First-principles data

| crystal | space group | case | functional | remark | volume [Å³ per atom] |
|---|---|---|---|---|---|
| HgZn4Te5 | I-4m2 | at 6 GPa | GGA-PBEsol | - | 26.4 |
| YCo2Sn | Fm-3m | - | HSE | doubtful | 18.3 |
| TiSiC2 | #115 | external pressure of 15 GPa | DFT-LDA | - | 10.7 |
| Cu3Ir4Ge2 | #164 | - | r2SCAN+rVV10 | - | 13.1 |